DFT results

PBEsol run on Ni2AuAl (P4/mmm), on the lattice of Ni2AuGa finished: calculated band gap = 0.00 eV
HSE03 run on Cu3Ni2Zr (P6/mmm) finished: calculated band gap = 0.00 eV
HSE06 run on germanium telluride (P3m1) (remark: doubtful) finished: calculated band gap = 0.31 eV; vs experiment: GeTe (R3m): optical gap 0.5 eV
r2SCAN run on InAl3Sb2P2 (P3m1), +0.5% uniaxial strain along [1-100] finished: calculated band gap = 0.55 eV
PBEsol run on silver plumbite (C2/c), +2.4% biaxial strain in the (010) plane, other dimensions held finished: calculated band gap = 1.22 eV
HSE06 run on Al2AsBP2 (I-4m2), +2% uniaxial strain along [100] finished: calculated band gap = 1.36 eV
HSE06 run on YAuNiGe2 (I-4m2), on the lattice of YCuNiGe2 finished: calculated band gap = 0.00 eV
HSE06 run on AuNSr2 (R-3m) finished: calculated band gap = 1.22 eV